{"formula": "CoK2O2", "sg": "Cmcm", "xc": "r2SCAN+rVV10", "largest atomic magnetic moment [μB]": 2.18, "μ0M [T]": 0.00, "FM stabilisation energy against the most favourable competing order [meV per magnetic atom]": -170.2}